DFT results

ωB97M-V/SMD//B3LYP-D4 with 12 explicit outer waters gives [In(C2H2O2S)(H2O)4]⁺(aq) (octahedral, singlet, ligand bound by 1 carboxyl O and 1 thiol S; ligand, in any protonation state: thioglycolate) a total intrinsic atomic orbital charge on the outer waters of 0.49 e.
r2SCAN+rVV10 predicts that the etch step Cl2(g) → Cl (on 1 O) + Cl (on 1 Sn) (Cl2 breaking its Cl-Cl bond) on pristine (110) facet of rutile-phase SnO2 (1.29 nm² slab model) (remark: sensitive to the slab's thickness) has a change in the cell's outward dipole (with the products adsorbed, from the surface before the step) of -0.05 e Å.
LAK on r2SCAN geometries predicts that an O atom (bonded to 4 Zn; 2.94 Å from the defect) at an O vacancy (charge +2; the missing O was bonded to 1 In, 1 Ga and 1 Zn; nearest metals Zn at 2.0 Å, In at 2.3 Å, Ga at 2.9 Å, Zn at 3.2 Å and Ga at 3.3 Å) in low-density amorphous InGaZnO4 (4.75 g/cm³) (remark: such values missed their lab check; a learned potential made the glass) has a quadrupole coupling C_Q of ¹⁷O of 2.45 MHz.
rev-vdW-DF2//r2SCAN+rVV10 gives C2H6 adsorption on Ge(100)-2×1 with a single Cl on each atom of every dimer (molecular adsorption, coverage 0.78 nm⁻²) (remark: not checked against measurements) an adsorption energy (negative if bound) of -0.15 eV.
r2SCAN + Landauer transport gives interstitial C at an asymmetric Σ33 GB in bcc Mo, 33.6° (-2 -13 5)/(-3 -3 2) (rank 64 among 76 sites, lowest MLIP energy first, solute density 0.72 nm⁻²) (remark: this method missed its lab check on pure metals' clean boundaries) a specific resistance added to the clean boundary's of 0.081 fΩ m², a specific resistance of 0.919 fΩ m², a mean electron reflection probability (incident from the (-2 -13 5) grain) of 53.1 %, a mean electron reflection probability (incident from the (-3 -3 2) grain) of 52.4 % and a Landauer conductance per area of 0.5739 ×10¹⁵ S/m².
r2SCAN+rVV10 gives O-deficient, Mg-doped monoclinic Hf0.5Zr0.5O2 (P21/c), 3.12% of cation sites holding Mg and 1.56% of O sites empty for charge neutrality (coherent with the (001) plane of the polar phase at 0% biaxial strain, in its own most stable orientation, one SQS supercell (Zr16Hf15MgO63)) a mean Bader charge of Mg of 1.77 e, a mean Bader charge of Hf of 2.72 e, a mean Bader charge of Zr of 2.68 e and a mean Bader charge of O of -1.35 e.
one-shot HSE06 on r2SCAN+rVV10 orbitals and geometries predicts that a free-standing HfO2 slab (parent phase: polar orthorhombic Pca21, orientation: (101), cation layers: 8) (polar axis ∥ c, H2O adsorbed on both sides (2 per side per 36 Å² cell), the positive side losing 1 H⁺ per cell to the negative side) (remark: not checked against measurements; sensitive to the arrangement of H) has a change in ionisation energy from the bare film (from the bulk band edge, mean of both faces) of -0.56 eV.
DD-PBE0 on HSE06 geometries gives oxygen-site chlorine in monoclinic ZrO2 (space group No. 14) (charge 0, spin 1/2, on the O site with 3 Zr at a mean 2.09 Å, about C1 symmetry, nucleus: Zr with 6 O at 2.10 to 2.27 Å and 1 Cl at 2.44 Å, with the most spin) (remark: not checked against measurements) a quadrupole coupling eQVzz/h of ⁹¹Zr of -24.4 MHz.
PBE0-D3(BJ)//ωB97X-D3(BJ) predicts that the addition MoO2Br2(g) + NH3(g) → Mo(NH2O)(OH)Br2(g) (remark: not checked against measurements) has a reaction enthalpy at 298 K of 169.7 kJ/mol.
PBEsol ΔSCF on r2SCAN+rVV10 geometries predicts that a surface Pt atom (bonded to 9 Pt, and to Ru of the adsorbate; 0.1 Å above the adsorbate-free surface's top heavy atom) beside the adsorbed product of the step RuO4 → RuO3* + O* on adsorbate-free Pt (111) facet (0.94 nm⁻² coverage) (remark: its lab check passed, but had no case like this; the program warned about the relaxation's electronic state; the product may have lower forms) has a core-level Pt 4f7/2 binding energy (from the Fermi level, calibrated to one measured line) of 71.12 eV and a core-level Pt 4f7/2 binding-energy shift (relative to the substrate's own line) of 0.06 eV.
HSE06 on r2SCAN geometries predicts that an O atom (bonded to 2 Ga and 1 Zn at 1.86 to 1.99 Å) in amorphous Ga-Zn oxide (Ga:Zn = 1:1) (defect-free, quenched sample 2) (remark: such values missed their lab check; a learned potential made the glass) has a quadrupole coupling C_Q of ¹⁷O of 5.07 MHz.
r2SCAN-D4//PBE0-D3(BJ) gives the gas-phase reaction Ti(NEt2)(OMe)3 → Ti(NHEt)(OMe)3 + C2H4 (remark: not checked against measurements) a reaction enthalpy at 298 K of 85.9 kJ/mol.
r2SCAN+rVV10 gives pseudomorphic zinc on a single layer of MoS2 (remark: this method missed its lab check on wetting) an energy per atom to add monolayer 1 from the unstrained bulk metal (negative if it wets) of 0.92 eV, an energy per atom to add monolayer 2 from the unstrained bulk metal of 0.25 eV, an energy per atom to add monolayer 3 from the unstrained bulk metal of 0.21 eV, a change in surface energy from the first monolayer, against the bulk metal of 1.68 J/m² and a binding energy per atom of the first monolayer against free atoms (positive if bound) of 0.77 eV.
RPBE on r2SCAN geometries predicts that nickel diffusion via vacancies in WSi2 (space group No. 139) (replacing tungsten, with a tungsten-site vacancy as its partner) (remark: not checked against measurements; may not be converged with the cell's size) has a solute-vacancy binding energy (positive if they attract) of 0.28 eV.
r2SCAN + transition-state theory with r2SCAN vibrations predicts that Al3Zr (space group No. 221) (Zr-rich by 0.2 at.%) (remark: this method missed its lab check on diffusion in compounds; a lower path may exist) has a Arrhenius activation energy at 300 °C of the net-transport (not tracer) diffusivity of whole formula units of 1.44 eV, a log10 of the net-transport (not tracer) diffusivity of whole formula units in cm²/s at 100 °C of -24.4, a log10 of the net-transport (not tracer) diffusivity of whole formula units in cm²/s at 300 °C of -17.6, a log10 of the net-transport (not tracer) diffusivity of whole formula units in cm²/s at 400 °C of -15.7, a prefactor of the net-transport (not tracer) diffusivity of whole formula units of 1e-05 cm²/s and an activation volume of the net-transport (not tracer) diffusivity of whole formula units of 0.74 atomic volumes.
r2SCAN+rVV10 gives one Pb atom on substrate-free monolayer 1H-MoSe2 with a Mo-centred vacancy complex that includes all six Se neighbours, three from each face (remark: this method missed its lab check; the empty opening is metastable) a binding energy (at its deepest site, against the free atom, positive if bound) of 6.25 eV and an energy relative to bulk Pb (at its deepest site) of -3.15 eV.
transition-state theory on rev-vdW-DF2//r2SCAN+rVV10 gives MoO2Cl2 adsorbed on bare (0001) face of cobalt (0.84 nm² surface unit cell, gas-phase pressure of 10 Pa) (remark: this method missed its lab check on desorption) a log10 of the equilibrium fractional coverage by the intact molecule, ignoring reactions (250 °C) of 0.0.
optB88-vdW//rev-vdW-DF2 gives the reaction Ti(N(CH3)2)Cl* → Ti(N(CH3)2)* + Cl* on Si-terminated C54-TiSi2(111) (remark: the same calculation in rev-vdW-DF2 missed its lab check) an activation barrier from the adsorbed reactant of 0.80 eV.
transition-state theory on optB88-vdW//r2SCAN+rVV10 predicts that the reaction [C5H7O2]* + HfCp(OMe)3 → OMe* + [C5H7O2]Hf(C5H5)(OMe)2* (HfCp(OMe)3 = (cyclopentadienyl)trimethoxohafnium) at a full inhibitor layer of acetylacetone (enol) (bound by Hacac → C5H7O2* + ½ H2; 2.7 per nm²) on bare (110) face of tungsten (1.48 nm² surface unit cell, gas-phase pressure of 10 Pa) (remark: not checked against measurements; with estimated vibrations) has a log10 of the rate constant of the reaction from the adsorbed state in s⁻¹ (250 °C) of -14.3.
ωB97M-V//ωB97X-D3(BJ) predicts that gaseous CoF2Cl (name: chlorodifluorocobalt) has a ground-state spin multiplicity of 5.
rev-vdW-DF2//r2SCAN+rVV10 predicts that the etch step (*O)3Si(OCH3) + HF(g) → (*O)2SiF(OCH3) + *OH (HF breaking the Si-O back bond) on α-cristobalite SiO2(101) surface with 4.9 single silanols/nm² (1.63 nm² slab model) (remark: r2SCAN+rVV10 missed its lab check on barriers) has an activation barrier (from the adsorbed state) of 1.56 eV, a transition-state energy (relative to the separated reactants) of 0.85 eV and a reverse barrier of 0.49 eV.
r²SCAN predicts that a hydrogen interstitial defect in Ni3Al (space group No. 221) (lowest-energy site, H coordinated by 6 Ni) (remark: run without spin, though r2SCAN would give the crystal moments) has a Bader charge of H of -0.21 e and a Bader volume of H of 2.6 Å³.
r2SCAN on r2SCAN+rVV10 geometries predicts that a surface Si atom (bonded to 3 Si, and to Br of the adsorbate; 1.9 Å below the adsorbate-free surface's top heavy atom) beside reacted HfBr4 (split into Br3ClHf (with Cl from the slab, with no bond to the surface) and Br (on Si)) on Si(100)-(2×1), with one Cl on each dimer atom (coverage 0.85 per nm²) (remark: other products may be lower) has a Bader charge of Si (ground state) of 0.60 e and a Bader charge of Si (with the core hole, counting its charge) of -0.71 e.
ωB97M(2)//PBE0-D3(BJ) gives the gas-phase reaction WF5 + NH3 → WF4(NH2) + HF (remark: not checked against measurements) a reaction enthalpy at 298 K of -23.5 kJ/mol.